{"formula": "(010)-oriented wolframite-type gallium orthotantalate surface", "sg": "P2/c", "case": "film 5.6 angstroms in thickness", "xc": "HISS+SOC", "remark": "doubtful: the cells may differ in a second way, such as a distortion that only some of them made, so their differences needn't come from the stated change", "E_vac − E_CBM [eV]": 2.99}
{"formula": "(001)-oriented CuGaOS surface", "sg": "P2_1/c", "case": "film 14.7 angstroms in thickness", "xc": "hybrid DFT (HSE06)", "E_vac − E_CBM [eV]": 3.78}
{"formula": "Rb2TeSe2", "sg": "Cmc21", "case": "(110) surface, 19.0 Å film", "xc": "MS0", "E_vac − E_CBM [eV]": 2.73}
{"formula": "InSSbTe2", "sg": "Pm", "case": "nanosheet, 2-layer", "xc": "HSE06+D3", "remark": "doubtful", "E_vac − E_CBM [eV]": 5.25}
{"formula": "CaO4Cl2", "case": "sheet", "xc": "optB88-vdW", "E_vac − E_CBM [eV]": 2.66}
{"formula": "(11-20)-oriented ordered Mg0.5Cd0.5S0.5Se0.5 surface", "sg": "P3m1", "case": "film 10.4 angstroms in thickness", "xc": "HSE12", "E_vac − E_CBM [eV]": 3.48}
{"formula": "(11-20)-oriented N2ScTa surface", "sg": "P6_3/mmc", "case": "film 6.1 angstroms in thickness", "xc": "DFT (r2SCAN)", "E_vac − E_CBM [eV]": 3.47}
{"formula": "(11-20)-oriented HgSe2TeZn2 surface", "sg": "P3m1", "case": "film 8.4 angstroms in thickness", "xc": "HISS", "E_vac − E_CBM [eV]": 3.92}